{"formula": "RhIn0.25Mn0.75", "sg": "Pm-3m, no. 221", "case": "substitutionally disordered alloy", "xc": "DFT-r2SCAN", "ΔH_mix [meV/atom]": -10.0, "interaction parameter of mixing Ω_mix [eV per shared site]": -0.106, "theoretical density [g/cc]": 9.80, "(V − V_Vegard)/V_Vegard [%]": 0.6}
{"formula": "YNiSb0.257Bi0.743", "sg": "F-43m, no. 216", "case": "substitutionally disordered alloy", "xc": "DFT-r2SCAN", "ΔH_mix [meV/atom]": 0.8, "interaction parameter of mixing Ω_mix [eV per shared site]": 0.013, "theoretical density [g/cc]": 8.39, "(V − V_Vegard)/V_Vegard [%]": 0.0}
{"formula": "RuAl0.5Sc0.5", "sg": "Pm-3m, no. 221", "case": "substitutionally disordered alloy", "xc": "DFT-r2SCAN", "ΔH_mix [meV/atom]": 19.3, "interaction parameter of mixing Ω_mix [eV per shared site]": 0.155, "theoretical density [g/cc]": 7.70, "(V − V_Vegard)/V_Vegard [%]": 0.4}
{"formula": "BN0.875P0.125", "sg": "P6_3/mmc, no. 194", "case": "substitutionally disordered alloy", "xc": "r2SCAN+rVV10", "remark": "The cell didn't keep the structure that is given, since its atoms moved up to 1.7 Å from their sites, so its values are those of a distorted form", "ΔH_mix [meV/atom]": 114.3, "interaction parameter of mixing Ω_mix [eV per shared site]": 2.090, "theoretical density [g/cc]": 1.92, "(V − V_Vegard)/V_Vegard [%]": 19.7}
{"formula": "CaV0.75Mn0.25O3", "sg": "Pnma", "case": "random alloy", "xc": "r2SCAN+U", "ΔH_mix [meV/atom]": -7.2, "interaction parameter of mixing Ω_mix [eV per shared site]": -0.193, "net magnetic spin moment μ_spin [μB/atom]": 0.00, "theoretical density [g/cc]": 4.30, "(V − V_Vegard)/V_Vegard [%]": 1.6}
{"formula": "Sc0.5Mg0.5Se", "sg": "Fm-3m, no. 225", "case": "substitutionally disordered alloy", "xc": "DFT-r2SCAN", "ΔH_mix [meV/atom]": 42.2, "interaction parameter of mixing Ω_mix [eV per shared site]": 0.337, "theoretical density [g/cc]": 4.60, "(V − V_Vegard)/V_Vegard [%]": 0.3}
{"formula": "Cu0.733Pd0.267RhO2", "sg": "R-3m, no. 166", "case": "substitutionally disordered alloy", "xc": "DFT-r2SCAN", "ΔH_mix [meV/atom]": 17.0, "interaction parameter of mixing Ω_mix [eV per shared site]": 0.349, "net magnetic spin moment μ_spin [μB/atom]": 0.00, "theoretical density [g/cc]": 7.38, "(V − V_Vegard)/V_Vegard [%]": 0.1}
{"formula": "Cu0.492Pt0.508", "sg": "Fm-3m, no. 225", "case": "substitutionally disordered alloy", "xc": "DFT-r2SCAN", "ΔH_mix [meV/atom]": -122.9, "interaction parameter of mixing Ω_mix [eV per shared site]": -0.492, "theoretical density [g/cc]": 15.91, "(V − V_Vegard)/V_Vegard [%]": 2.3}
{"formula": "Ti0.5Ta0.5Fe2", "sg": "P6_3/mmc, no. 194", "case": "substitutionally disordered alloy", "xc": "DFT-r2SCAN", "ΔH_mix [meV/atom]": 6.8, "interaction parameter of mixing Ω_mix [eV per shared site]": 0.082, "net magnetic spin moment μ_spin [μB/atom]": 1.27, "theoretical density [g/cc]": 9.36, "(V − V_Vegard)/V_Vegard [%]": -0.2}
{"formula": "V0.5Cr0.5Si2", "sg": "P6_222, no. 180", "case": "substitutionally disordered alloy", "xc": "DFT-r2SCAN", "ΔH_mix [meV/atom]": 11.6, "interaction parameter of mixing Ω_mix [eV per shared site]": 0.140, "net magnetic spin moment μ_spin [μB/atom]": 0.08, "theoretical density [g/cc]": 4.94, "(V − V_Vegard)/V_Vegard [%]": 0.2}
{"formula": "YSi0.5Co0.5", "sg": "Cmcm, no. 63", "case": "substitutionally disordered alloy", "xc": "DFT-r2SCAN", "ΔH_mix [meV/atom]": 26.8, "interaction parameter of mixing Ω_mix [eV per shared site]": 0.215, "theoretical density [g/cc]": 5.10, "(V − V_Vegard)/V_Vegard [%]": 1.2}
{"formula": "Ti5Si2.25Ga0.75", "sg": "P6_3/mcm, no. 193", "case": "substitutionally disordered alloy", "xc": "DFT-r2SCAN", "ΔH_mix [meV/atom]": -2.3, "interaction parameter of mixing Ω_mix [eV per shared site]": -0.033, "net magnetic spin moment μ_spin [μB/atom]": 0.00, "theoretical density [g/cc]": 4.72, "(V − V_Vegard)/V_Vegard [%]": 0.0}
{"formula": "Cu2GeSe2.267S0.733", "sg": "Imm2, no. 44", "case": "substitutionally disordered alloy", "xc": "DFT-r2SCAN", "ΔH_mix [meV/atom]": 5.1, "interaction parameter of mixing Ω_mix [eV per shared site]": 0.055, "theoretical density [g/cc]": 5.37, "(V − V_Vegard)/V_Vegard [%]": -0.1}
{"formula": "Hg0.257Cd0.743Te", "sg": "F-43m, no. 216", "case": "substitutionally disordered alloy", "xc": "r2SCAN+rVV10", "ΔH_mix [meV/atom]": 2.8, "interaction parameter of mixing Ω_mix [eV per shared site]": 0.029, "theoretical density [g/cc]": 6.30, "(V − V_Vegard)/V_Vegard [%]": -0.1}
{"formula": "CuGaTe0.208Se1.792", "sg": "I-42d, no. 122", "case": "substitutionally disordered alloy", "xc": "r2SCAN+rVV10", "ΔH_mix [meV/atom]": 7.4, "interaction parameter of mixing Ω_mix [eV per shared site]": 0.158, "theoretical density [g/cc]": 5.67, "(V − V_Vegard)/V_Vegard [%]": 0.0}
{"formula": "Y0.5Ba0.5Si", "sg": "Cmcm, no. 63", "case": "substitutionally disordered alloy", "xc": "DFT-r2SCAN", "ΔH_mix [meV/atom]": 152.2, "interaction parameter of mixing Ω_mix [eV per shared site]": 1.218, "theoretical density [g/cc]": 4.46, "(V − V_Vegard)/V_Vegard [%]": -0.4}
{"formula": "Ni0.25Mn0.75TiO3", "sg": "R-3, no. 148", "case": "substitutionally disordered alloy", "xc": "r2SCAN+U", "ΔH_mix [meV/atom]": 4.4, "interaction parameter of mixing Ω_mix [eV per shared site]": 0.117, "theoretical density [g/cc]": 4.71, "(V − V_Vegard)/V_Vegard [%]": 0.0}
{"formula": "Cu0.375Ag0.625GaS2", "sg": "I-42d", "case": "random alloy", "xc": "DFT-r2SCAN", "ΔH_mix [meV/atom]": 12.8, "interaction parameter of mixing Ω_mix [eV per shared site]": 0.218, "theoretical density [g/cc]": 4.59, "(V − V_Vegard)/V_Vegard [%]": -0.1}
{"formula": "Fe0.5In1.5O3", "sg": "R-3c, no. 167", "case": "substitutionally disordered alloy", "xc": "r2SCAN+U", "ΔH_mix [meV/atom]": 31.2, "interaction parameter of mixing Ω_mix [eV per shared site]": 0.415, "theoretical density [g/cc]": 6.81, "(V − V_Vegard)/V_Vegard [%]": 0.4}
{"formula": "Ni2.25Ag0.75Pt", "sg": "Pm-3m, no. 221", "case": "substitutionally disordered alloy", "xc": "DFT-r2SCAN", "ΔH_mix [meV/atom]": 121.5, "interaction parameter of mixing Ω_mix [eV per shared site]": 0.864, "net magnetic spin moment μ_spin [μB/atom]": 0.55, "theoretical density [g/cc]": 12.85, "(V − V_Vegard)/V_Vegard [%]": 1.6}
{"formula": "LuNb0.25Ta0.75O4", "sg": "C2/c, no. 15", "case": "substitutionally disordered alloy", "xc": "DFT-r2SCAN", "ΔH_mix [meV/atom]": 0.2, "interaction parameter of mixing Ω_mix [eV per shared site]": 0.007, "theoretical density [g/cc]": 9.30, "(V − V_Vegard)/V_Vegard [%]": 0.0}
{"formula": "Cu2ZnGe0.75Sn0.25S4", "sg": "I-42m", "case": "random alloy", "xc": "DFT-r2SCAN", "ΔH_mix [meV/atom]": 2.3, "interaction parameter of mixing Ω_mix [eV per shared site]": 0.099, "theoretical density [g/cc]": 4.46, "(V − V_Vegard)/V_Vegard [%]": 0.0}
{"formula": "ScNb0.75Ta0.25O4", "sg": "P2/c, no. 13", "case": "substitutionally disordered alloy", "xc": "DFT-r2SCAN", "ΔH_mix [meV/atom]": 0.0, "interaction parameter of mixing Ω_mix [eV per shared site]": -0.001, "theoretical density [g/cc]": 5.32, "(V − V_Vegard)/V_Vegard [%]": 0.0}
{"formula": "SrSc1.5Tb0.5S4", "sg": "Pnma", "case": "random alloy", "xc": "DFT-r2SCAN", "ΔH_mix [meV/atom]": 8.6, "interaction parameter of mixing Ω_mix [eV per shared site]": 0.161, "theoretical density [g/cc]": 3.83, "(V − V_Vegard)/V_Vegard [%]": 0.1}